Calculated properties

formula	space group	functional	field gradient Vzz (Na) [×10²¹ V/m²]	field gradient's asymmetry (Na)	quadrupole coupling size (Na) [MHz]	highest NQR line (Na) [MHz]
NaZn₂(SO₃)₂(OH)·H₂O	P1̄, #2	r2SCAN+rVV10	-1.23	0.27	3.09	1.56